DFT results

crystal & space group & theory & remark & formation energy per atom [eV atom⁻¹] \\
\hline
rhombohedral LaTeF & R$\bar{3}$m & DFT-r2SCAN & - & -2.94 \\
tetragonal intermetallic Y$_2$Zr$_2$Ag & I4/mmm & DFT-PBEsol & - & -0.07 \\
orthorhombic intermetallic LaLiZn$_2$Al & Imm2 & OFR2 & doubtful: it includes the strain energy of another functional's geometry & -0.25 \\
cubic Zr$_4$C$_3$N & Pm$\bar{3}$m & SevenNet-l3i5 (machine-learned potential) & - & -1.11 \\
monoclinic Y$_5$Si (yttrium silicide) & C2/m & DFT-PBEsol & - & -0.13 \\
orthorhombic BaCaBi$_2$O$_4$I$_2$ & Amm2 & MS1 & doubtful: it includes the strain energy of another functional's geometry & -1.89 \\
hexagonal HfTaB$_4$ (hafnium tantalum boride) & P6/mmm & mBEEF & - & -0.82 \\
monoclinic MgPbSn$_2$Te$_4$ (magnesium lead tin telluride) & P2/m & PET-MAD-S 1.6 (machine-learned potential) & - & -0.49 \\
cubic ordered V$_3$Ge$_{0.5}$Sn$_{0.5}$ & Pm$\bar{3}$ & DFT-PBEsol & - & -0.24 \\
Na2AcYSe4 & P2/m & SevenNet-0 (machine-learned potential) & - & -1.72 \\
cubic intermetallic Ti$_6$PtAl & Pm$\bar{3}$ & DFT-r2SCAN & - & -0.46 \\
tetragonal intermetallic Zr$_5$TiZn$_2$In$_4$ & I4/mmm & DFT-PBEsol & - & -0.32 \\
tetragonal copper cadmium germanium selenide & - & DFT (LDA) & doubtful: it includes the strain energy of another functional's geometry & -0.19 \\
RbNCO & R3m & DFT-HSE06 & - & -1.02 \\
rhombohedral HgZn$_2$In$_2$O$_6$ (mercury zinc indium oxide) & R3m & DFT-r2SCAN & - & -1.39 \\
rhombohedral NiCrF$_6$ (nickel chromium fluoride) & R$\bar{3}$ & DFT-r2SCAN & - & -2.58 \\